Simulation summary

* RuSnAs2 (space group R3m, rhombohedral), P = 0.5 GPa: DFT (PBE) D(E) averaged from about 0.2 eV below to about 0.2 eV above EF 0.643 states/eV per atom, mean Fermi velocity ⟨vF⟩ 4.521 10⁵ m/s
* Ta3HfC4 (space group Pm-3m, cubic): RPBE D(E) averaged from about 0.2 eV below to about 0.2 eV above EF 0.291 states/eV per atom
* SnC (space group Imm2): DFT (LDA) D(E) averaged from about 0.2 eV below to about 0.2 eV above EF 0.265 states/eV per atom
* ZrInCN (space group P4/mmm, tetragonal): rSCAN D(E) averaged from about 0.2 eV below to about 0.2 eV above EF 0.184 states/eV per atom, mean Fermi velocity ⟨vF⟩ 7.625 10⁵ m/s
* NiTaSi (space group F-43m, cubic): DFT (PBE) D(E) averaged from about 0.2 eV below to about 0.2 eV above EF 0.743 states/eV per atom, mean Fermi velocity ⟨vF⟩ 3.738 10⁵ m/s, shear modulus (VRH average) 71.39 GPa, VRH-averaged elastic modulus E 190.0 GPa, C11 276.6 GPa, C12 142.2 GPa
* CdBi2 (space group P6/mmm): revTPSS D(E) averaged from about 0.2 eV below to about 0.2 eV above EF 0.601 states/eV per atom, mean Fermi velocity ⟨vF⟩ 8.904 10⁵ m/s
* Ti2CO (space group P-6m2): PBEsol+U D(E) averaged from about 0.2 eV below to about 0.2 eV above EF 0.306 states/eV per atom, mean Fermi velocity ⟨vF⟩ 3.200 10⁵ m/s
* NiPt2PdSi4 (space group Pm, monoclinic), P = 8 GPa: DFT (LDA) D(E) averaged from about 0.2 eV below to about 0.2 eV above EF 0.252 states/eV per atom
* IrCo3 (space group P4/mmm, tetragonal), at the lattice parameters of Co3Cu: DFT (PBE) D(E) averaged from about 0.2 eV below to about 0.2 eV above EF 1.286 states/eV per atom, mean Fermi velocity ⟨vF⟩ 3.105 10⁵ m/s, spin polarization ratio near the Fermi energy -18.81 %, maximum atom-resolved spin moment 1.638 Bohr magnetons
* SiGe (space group I-4m2, tetragonal), at the lattice parameters of SiSn: DFT (LDA) D(E) averaged from about 0.2 eV below to about 0.2 eV above EF 0.456 states/eV per atom
* AlBC (space group P-6m2, hexagonal): DFT (LDA) D(E) averaged from about 0.2 eV below to about 0.2 eV above EF 0.186 states/eV per atom, mean Fermi velocity ⟨vF⟩ 10.00 10⁵ m/s
* AgCo3Ta2 (space group R-3m, rhombohedral): optB88-vdW D(E) averaged from about 0.2 eV below to about 0.2 eV above EF 1.318 states/eV per atom
* Ti3HfC2N2 (space group Pmm2, orthorhombic), -3% [010] uniaxial strain: DFT (PBEsol) D(E) averaged from about 0.2 eV below to about 0.2 eV above EF 0.257 states/eV per atom, E_strain 18.78 meV per atom, uniaxial stress σ (positive in tension) -20.23 GPa
* ZrNbCN (space group R3m), +2% biaxial strain in the (0001) plane, other dimensions held: DFT (PBE) D(E) averaged from about 0.2 eV below to about 0.2 eV above EF 0.363 states/eV per atom, mean Fermi velocity ⟨vF⟩ 6.273 10⁵ m/s, E_strain 17.85 meV per atom, average in-plane stress (tensile positive) 11.43 GPa
* Sn2NiCu2Ag3 (space group R3m, rhombohedral), P = 12 GPa: DFT (PBE) D(E) averaged from about 0.2 eV below to about 0.2 eV above EF 0.332 states/eV per atom
* Mn2Fe2PdNi3 (space group P4mm), -1.5% uniaxial strain along [001]: DFT (PBEsol) D(E) averaged from about 0.2 eV below to about 0.2 eV above EF 0.803 states/eV per atom, spin polarization ratio near the Fermi energy -49.31 %, maximum atom-resolved spin moment 3.453 Bohr magnetons, E_strain 0.794 meV per atom, uniaxial stress σ (positive in tension) -1.460 GPa
* Al4SbN3 (space group Cm, monoclinic): r2SCAN+D4 D(E) averaged from about 0.2 eV below to about 0.2 eV above EF 0.227 states/eV per atom
* VNbO4 (space group Cmmm): vdW-DF-cx D(E) averaged from about 0.2 eV below to about 0.2 eV above EF 0.567 states/eV per atom, spin polarization ratio near the Fermi energy 82.07 %, maximum atom-resolved spin moment 1.448 Bohr magnetons
* famatinite-type Cu3SbSe4: DFT (PBE) D(E) averaged from about 0.2 eV below to about 0.2 eV above EF 0.436 states/eV per atom
* PtCoSi4 (space group P4/mmm, tetragonal), at the lattice parameters of CoNiSi4: DFT (PBEsol) D(E) averaged from about 0.2 eV below to about 0.2 eV above EF 0.187 states/eV per atom
* Co3Ti3GeSi2 (space group P-62m, hexagonal), biaxially strained by +0.8% in the (0001) plane: DFT (PBE) D(E) averaged from about 0.2 eV below to about 0.2 eV above EF 0.812 states/eV per atom, E_strain 1.183 meV per atom, average in-plane stress (tensile positive) 2.102 GPa
* thallium bismuth diselenide (TlBiSe2) (space group R-3m, rhombohedral), at the lattice parameters of TlBiS2: DFT (r2SCAN) D(E) averaged from about 0.2 eV below to about 0.2 eV above EF 0.006 states/eV per atom
* Cu4GeSiSb4 (space group Amm2): DFT (LDA) D(E) averaged from about 0.2 eV below to about 0.2 eV above EF 0.454 states/eV per atom
* NiPt3Si4 (space group Pm, monoclinic), +2% biaxial strain in (001), no Poisson relaxation: DFT (PBEsol) D(E) averaged from about 0.2 eV below to about 0.2 eV above EF 0.264 states/eV per atom, E_strain 14.34 meV per atom, average in-plane stress (tensile positive) 7.765 GPa
* WNbS2Se2 (space group P3m1, trigonal), biaxially strained by -0.8% in the (0001) plane: GFN1-xTB (tight binding) D(E) averaged from about 0.2 eV below to about 0.2 eV above EF 0.753 states/eV per atom, E_strain 1.131 meV per atom, average in-plane stress (tensile positive) -1.361 GPa
* NbN (space group Fm-3m): LDA (VWN) D(E) averaged from about 0.2 eV below to about 0.2 eV above EF 0.481 states/eV per atom
* PbHgSTe (space group P4/mmm, tetragonal), P = 1.5 GPa: DFT (PBE) D(E) averaged from about 0.2 eV below to about 0.2 eV above EF 0.351 states/eV per atom
* WSi (space group P-6m2): DFT (PBE) D(E) averaged from about 0.2 eV below to about 0.2 eV above EF 0.333 states/eV per atom, mean Fermi velocity ⟨vF⟩ 4.873 10⁵ m/s
* Cu2Co3 (space group P3m1, trigonal), biaxially strained by +2% in the (0001) plane: AM05 D(E) averaged from about 0.2 eV below to about 0.2 eV above EF 0.866 states/eV per atom, spin polarization ratio near the Fermi energy -61.25 %, maximum atom-resolved spin moment 1.781 Bohr magnetons
* Ni6BSi2 (space group P-62m, hexagonal), +1% biaxial strain in (0001), no Poisson relaxation: DFT (PBEsol) D(E) averaged from about 0.2 eV below to about 0.2 eV above EF 0.474 states/eV per atom
* ZnRhY2 (space group P4/mmm, tetragonal), biaxially strained by -1.5% in the (001) plane: DFT (PBE) D(E) averaged from about 0.2 eV below to about 0.2 eV above EF 0.705 states/eV per atom, E_strain 3.159 meV per atom, average in-plane stress (tensile positive) -1.584 GPa
* bcc lanthanum metal: DFT (PBEsol) D(E) averaged from about 0.2 eV below to about 0.2 eV above EF 2.768 states/eV per atom, mean Fermi velocity ⟨vF⟩ 3.151 10⁵ m/s